Calculated properties

| formula | system | theory | remark | result |
|---|---|---|---|---|
| amorphous multicomponent oxide with In, Ga and Zn cations in a mole ratio of 3:1:2 | Zn atom (bonded to 4 O at 1.87 to 2.07 Å), pristine, quenched model 1 | DFT-r2SCAN | such values missed their lab check; a learned potential made the glass | quadrupole coupling C_Q of ⁶⁷Zn -29.8 MHz; field-gradient asymmetry η 0.61 |
| gaseous LaCp2 | name: bis(cyclopentadienyl)lanthanum | PBE0-D3(BJ)//ωB97X-D3(BJ) | not checked against measurements | vertical ionization energy 4.60 eV; adiabatic ionization energy 4.62 eV; vertical electron affinity 0.38 eV |
| the gas-phase dissociative electron attachment e⁻ + CFClBr → CFBr⁻ + Cl | - | r2SCAN-D4//ωB97X-D3(BJ) | not checked against measurements | thermochemical threshold energy at 0 K 1.34 eV |
| Al0.83Sc0.17N (wurtzite), O content 6.25% of anion sites, compensating cation vacancies 2.08% of cation sites | 0 GPa, Al39Sc8N45O3 quasirandom supercell, single configuration, one polar domain | r2SCAN+rVV10 | not checked against measurements | piezoelectric constant e33 2.20 C/m²; piezoelectric constant e31 -0.68 C/m²; piezoelectric constant e15 -0.28 C/m²; piezoelectric constant e31,f of a clamped film -1.68 C/m² |
| the fcc Cu(111) / 6.8 Cl atoms per nm² / hcp Ru(0001) junction | listed from the bottom up, matched at 13:12 surface cells, strained by up to 1.4%, each crystal's close-packed rows turned from the last one's by 16° | RPBE | the same calculation in r2SCAN missed its lab check; an idealized interface; a small or negative work is unsure | work of separation (at the weakest cut) 0.14 J/m² |
| clean W(110) surface | reaction SiH2(NEt2)2 → SiH(NEt2)2* + H* (SiH2(NEt2)2 = bis(diethylamino)silane) at a full inhibitor layer of aniline (bound by aniline → C6H6N* + ½ H2; 2.0 per nm²), less one molecule per cell,, 1.48 nm² supercell | r2SCAN+rVV10 | - | Bader charge of the reacting W atom at the transition state 0.13 e; Bader charge of the reacting Si atom at the transition state 1.81 e; Bader charge of the reacting H atom at the transition state -0.38 e |
| single copper adatom on ruthenium (0001) subjected to 3% in-plane biaxial compression | - | RPBE | the same calculation in r2SCAN+rVV10 missed its lab check on metal adatoms | adsorption energy from the free atom (negative if bound) -2.738 eV |
| gaseous Ta(OMe) | name: methoxotantalum | ωB97M-V//ωB97X-D3(BJ) | not checked against measurements; a ground state's spin is unsure | adiabatic ionization energy 6.65 eV |
| amorphous InGaZnO4 cooled from the melt at 270 K/ps | O atom (bonded to 2 In and 2 Zn; 2.64 Å from the defect) at interstitial H (charge +1; as a hydroxyl; nearest metals Ga at 2.4 Å, Zn at 2.5 Å, Zn at 2.6 Å, In at 2.9 Å and Zn at 2.9 Å) | DFT-r2SCAN | such values missed their lab check; a learned potential made the glass; includes a lasting rearrangement of the glass | quadrupole coupling C_Q of ¹⁷O 2.04 MHz; field-gradient asymmetry η 0.48 |
| amorphous multicomponent oxide with In, Ga and Zn cations in a mole ratio of 3:2:1 | In atom (with a share of the trapped electrons; neighbours O at 2.21, 2.24, 2.27, 2.37, 2.39 and 2.41 Å; nearest metal In at 2.86 Å; 3.55 Å from the defect) at an O vacancy holding one H (charge -1; as H on metal; the missing O was bonded to 2 In and 1 Zn; nearest metals In at 2.0 Å, Zn at 2.3 Å, In at 2.5 Å, Ga at 2.8 Å and Ga at 3.4 Å) | DFT-r2SCAN | such values missed their lab check, which had only other elements; a learned potential made the glass; it may ionize in a larger cell; metals trap two of the electrons, and in HSE06 such forms are almost never as stable as charge +1; the sign means little, as η is near 1 | quadrupole coupling C_Q of ¹¹⁵In 144 MHz; field-gradient asymmetry η 0.90 |
| amorphous indium-gallium oxide (1:2 In:Ga) | O atom (bonded to 3 Ga; 3.21 Å from the defect) at interstitial H (charge -1; as a hydroxyl; nearest metals Ga at 2.5 Å, In at 2.6 Å, Ga at 2.6 Å, In at 2.8 Å and Ga at 2.9 Å) | DFT-r2SCAN | not checked against measurements; a learned potential made the glass; metals trap two of the electrons, and in HSE06 such forms are almost never as stable as charge +1; includes a lasting rearrangement of the glass; without the cell's charged background, about 0.2 eV higher per unit of positive charge; with the core hole its sign may differ | initial-state O 1s binding-energy shift (relative to its element's mean in the defect-free film) 0.24 eV; initial-state O 1s binding-energy shift (relative to the same atom without the defect) -0.63 eV |
| isolated TiO2(112) slab of 6 cation layers cleaved from bulk anatase (I41/amd) | both in-plane lattice parameters strained by -2%, bare faces | HSE06 on r2SCAN+rVV10 geometries | this method missed its lab check; the k-mesh can miss a band edge | ionisation energy (from the bulk band edge, mean of both faces) 8.91 eV |